| Compound | Case | Method | Elapsed time t at peak PE [fs] | Displacement of the primary knock-on atom from its lattice site at maximum potential energy [angstrom] | Minimum Al–Al pair separation r_min attained in the simulation box [angstrom] | Minimum Al–O pair separation r_min attained in the simulation box [angstrom] | Minimum O–O pair separation r_min attained in the simulation box [angstrom] |
|---|---|---|---|---|---|---|---|
| aluminum(III) oxide | recoiling Al atom, structure: corundum, PKA coordination: 6 O, cell: 190 atoms, temperature: 0 K, recoil angle to a bond axis: ~3° (away from that neighbor), angle from head-on to a bonded neighbor: 14°, angle to c axis: 61°, impact parameter: 0.5 Å (O atom 1.9 Å ahead), recoil energy: 29.7 eV, one trajectory | r2SCAN molecular dynamics | 59.2 | 1.76 | 2.10 | 1.23 | 1.31 |